Calculations on hexagonal AgBaAs in P-6m2 with PET-OMAD-S (machine-learned potential) yield a shear modulus (Hill average) of 26.64 GPa, a Young's modulus (Hill average) of 67.64 GPa, an elastic constant C11 of 106.0 GPa, an elastic constant C12 of 40.61 GPa, an elastic constant C13 of 23.15 GPa and an elastic constant C33 of 69.50 GPa.
With HSE06, we obtain for tetragonal ordered MgSe0.5S0.5 in P-4m2 (1 + 1 superlattice) a calculated band gap of 3.86 eV.
Calculations on Na2AgBr3 in Immm (on the lattice of Na2AgCl3) with r²SCAN yield a calculated smallest direct gap of 3.703 eV.
Calculations on tetragonal Ga3PAs2 in I4/mmm with GGA-PBEsol yield a lowest optical phonon at the zone centre (negative if imaginary) of 35.61 cm⁻¹.